First-principles data

1. CH2F2 on Ru(0001) with every fcc hollow filled by H, adsorbed as the whole molecule, 0.99 per square nanometre: r2SCAN+rVV10 (remark: not checked against measurements) E_ad (negative values indicate attraction to the surface) -0.24 eV
2. gas-phase reaction Fe(dmbd)(CO)3 → Fe(CO)3 + dmbd, dmbd: 2,3-dimethylbutadiene: r2SCAN-D4//PBE0-D3(BJ) (remark: not checked against measurements) BDE at 298 K 268.9 kJ mol⁻¹
3. SiH2I on Co/Si-terminated CoSi2(110): rev-vdW-DF2 (remark: this method missed its lab check) formation energy w.r.t. SiH4(g) + HI(g) + H2(g) -1.95 eV
4. wurtzite AlN with 8.33% B on the cation sublattice, (0001) film, -3% biaxial strain, one Al44B4N48 SQS: r2SCAN+rVV10 average Born effective charge of Al perpendicular to the c axis 2.53 e, mean c-axis Born effective charge of Al 2.66 e, average Born effective charge of B perpendicular to the c axis 2.29 e, mean c-axis Born effective charge of B 2.42 e, average Born effective charge of N perpendicular to the c axis -2.51 e, mean c-axis Born effective charge of N -2.64 e
5. wurtzite GaN with 4.17% Mg and 4.17% Zr on the cation sublattice, unstressed, one Ga44Mg2Zr2N48 SQS, uniform polarity inversion across the flat-layer hexagonal state: LDA (remark: the same calculation in r2SCAN+rVV10 missed its lab check; real films switch at far lower fields) homogeneous-switching coercive field from the path's steepest slope, forward 36.0 MV/cm, ideal coercive field from the steepest point of the switching energy profile, backward 35.1 MV/cm
6. amorphous Ga-Zn oxide (Ga:Zn = 1:2), O atom (bonded to 4 Zn at 1.92 to 2.05 Å), defect-free, quenched sample 1: r2SCAN (remark: such values missed their lab check; a learned potential made the glass; the sign means little, as η is near 1) ¹⁷O QCC (C_Q) 2.02 MHz, EFG tensor asymmetry 0.92
7. clean Si(100)-p(2×2) with buckled dimers, O atom (bonded to C, and to Si of the surface; O-C 1.31 Å, O-surface Si 1.83 Å) of intact adsorbed Cr(CO)6, adsorbed at a surface density of 0.85 × 10¹⁴ per cm²: r2SCAN ΔSCF on r2SCAN+rVV10 geometries (remark: not checked against measurements) initial-state contribution to the O 1s core-level shift relative to O bonded to C in gas-phase Cr(CO)6 -0.24 eV
8. Zr in place of one Ir atom 2.3 Å below the Al/Ir-terminated IrAl(110) surface: rev-vdW-DF2 (remark: this method missed its lab check on pure metals) substitutional energy of Zr at the Ir site (μ_Zr and μ_Ir from the pure solids) 0.67 eV, energy of the impurity at this site relative to the same kind of site 4.4 Å deep (negative means more stable here) -1.46 eV